clean W(110) surface, bis(ethylbenzene)molybdenum adsorbed on a full inhibitor layer of bis(dimethylamino)dimethylsilane (bound by SiMe2(NMe2)2 → SiC4H12N* + C2H6N*; 1.3 per nm²), in-plane cell area 1.48 nm², pressure of the gas 10 Pa / transition-state theory on r2SCAN+rVV10 (remark: not checked against measurements; a structure isn't fully relaxed; with estimated vibrations) / log10 of the equilibrium fractional coverage by the intact molecule at 250 °C, ignoring reactions: -7.5
amorphous Si3N4 with 4.3 NH2 and 4.3 NH per nm², tricarbonyl(trimethylenemethane)ruthenium adsorbed on a full inhibitor layer of hexafluoroacetylacetone (enol) (bound by Hhfac + NH2* → C5HO2F6* + NH3; 1.7 per nm²), 1.16 nm² cell, gas at 10 Pa / transition-state theory on rev-vdW-DF2//r2SCAN+rVV10 (remark: not checked against measurements; one patch of a glass that a learned potential made; the slab has a lower form; with estimated vibrations) / log10 of the equilibrium fractional coverage by the intact molecule at 250 °C, ignoring reactions: -10.3
bare TiN(100) slab, TiCl4 adsorbed on a full inhibitor layer of acetic acid (bound by AcOH → C2H3O2* + ½ H2; 5.6 per nm²), in-plane cell area 1.78 nm², pressure of the gas 10 Pa / transition-state theory on rev-vdW-DF2//r2SCAN+rVV10 (remark: not checked against measurements; the adsorbed precursor is ionized, so this holds only at about one per cell; with estimated vibrations) / log10 of the equilibrium fractional coverage by the intact molecule at 250 °C, ignoring reactions: -7.5
amorphous SiO2 with 4.1 OH per nm², Mo(CO)6 adsorbed on a full inhibitor layer of butylphosphonic acid (bound by BuPO3H2 + OH* → PC4H10O3* + H2O; 3.4 per nm²), less one molecule per cell,, 1.45 nm² cell, gas at 10 Pa / transition-state theory on r2SCAN+rVV10 (remark: not checked against measurements; one patch of a glass that a learned potential made; the slab has a lower form; with estimated vibrations) / log10 of the equilibrium fractional coverage by the intact molecule at 250 °C, ignoring reactions: -5.1
hydroxylated monoclinic ZrO2(-111), with 4.5 bridging OH per nm², H2O adsorbed on a full inhibitor layer of butanal (bound by butanal + H* → C4H9O*; 3.0 per nm²), 1.33 nm² cell, gas at 10 Pa / transition-state theory on ωB97M-V//r2SCAN+rVV10 (remark: r2SCAN+rVV10 missed its lab check on layers' densities and losses) / log10 of the equilibrium fractional coverage by the intact molecule at 250 °C, ignoring reactions: -0.5
amorphous Ta2O5 with 4.7 OH per nm², tricarbonyl(cycloheptatriene)molybdenum adsorbed, 1.27 nm² cell, gas at 10 Pa / transition-state theory on r2SCAN+rVV10 (remark: not checked against measurements; one patch of a glass that a learned potential made; the slab has a lower form) / log10 of the equilibrium fractional coverage by the intact molecule at 250 °C, ignoring reactions: -2.1
amorphous TiO2 with 4.1 OH per nm², carrying the product of O-H* + MoF6 → O-MoF5* + HF (with that O pulled off the surface in the product's settled form), H2 adsorbed, in-plane cell area 1.46 nm², pressure of the gas 10 Pa / transition-state theory on optB88-vdW//r2SCAN+rVV10 (remark: not checked against measurements; one patch of a glass that a learned potential made; the precursor's own reaction is doubtful; the reference surface relaxed to a lower form) / log10 of the equilibrium fractional coverage by the intact molecule at 250 °C, ignoring reactions: -6.9
clean Ru(0001) surface, RuO4 adsorbed on a full inhibitor layer of 1,2,4-triazole (bound by triazole → C2H3N3*; 3.8 per nm²), less one molecule per cell,, in-plane cell area 1.57 nm², pressure of the gas 10 Pa / transition-state theory on r2SCAN+rVV10 (remark: not checked against measurements; with estimated vibrations) / log10 of the equilibrium fractional coverage by the intact molecule at 250 °C, ignoring reactions: 0.0
amorphous Al2O3 with 7.2 OH per nm², Mo(CO)6 adsorbed on a full inhibitor layer of HCOOH (bound by HCOOH + OH* → CHO2* + H2O; 4.5 per nm²), 1.11 nm² cell, gas at 10 Pa / transition-state theory on optB88-vdW//r2SCAN+rVV10 (remark: not checked against measurements; one patch of a glass that a learned potential made; the slab has a lower form; with estimated vibrations) / log10 of the equilibrium fractional coverage by the intact molecule at 250 °C, ignoring reactions: -6.1
clean Mo(110) surface, Mo(CO)6 adsorbed on a full inhibitor layer of butanethiol (bound by BuSH → C4H9S* + ½ H2; 5.9 per nm²), in-plane cell area 1.54 nm², pressure of the gas 10 Pa / transition-state theory on rev-vdW-DF2//r2SCAN+rVV10 (remark: not checked against measurements; with estimated vibrations) / log10 of the equilibrium fractional coverage by the intact molecule at 250 °C, ignoring reactions: -10.4
a-MoO3 surface (4.1 OH nm⁻²) representing the native oxide of molybdenum, bis(2,4-dimethylpentadienyl)ruthenium adsorbed, in-plane cell area 1.46 nm², pressure of the gas 10 Pa / transition-state theory on optB88-vdW//r2SCAN+rVV10 (remark: not checked against measurements; a structure isn't fully relaxed; includes a surface proton's move; its electronic state is in doubt; one patch of a glass that a learned potential made; with estimated vibrations) / log10 of the equilibrium fractional coverage by the intact molecule at 250 °C, ignoring reactions: -0.7
bare Cu(111), tricarbonyl(2,3-dimethylbutadiene)ruthenium adsorbed on a full inhibitor layer of ethanol (bound by EtOH → C2H5O* + ½ H2; 4.7 per nm²), 1.48 nm² cell, gas at 10 Pa / transition-state theory on rev-vdW-DF2//r2SCAN+rVV10 (remark: not checked against measurements; with estimated vibrations) / log10 of the equilibrium fractional coverage by the intact molecule at 250 °C, ignoring reactions: -11.6